Computed values

When tetragonal AgCuIn2Te4 [#121] is calculated with r2SCAN meta-GGA, the ΔHf is -0.37 eV atom⁻¹.

When triclinic AgCdS4Sb [#1] is calculated with r2SCAN meta-GGA, the ΔHf is -0.24 eV atom⁻¹.

We ran MS2 on hexagonal Ru2Te [#194] (remark: doubtful: it includes the strain energy of another functional's geometry) and found that its ΔHf is 0.34 eV atom⁻¹.

When orthorhombic CrMo2Si6 [#21] is calculated with MACE-MPA-0 (machine-learned potential), the ΔHf is -0.43 eV atom⁻¹.